{"compound": "monoclinic LiSeSbS", "space_group": "Pm", "method": "r²SCAN", "bulk modulus [GPa]": 26}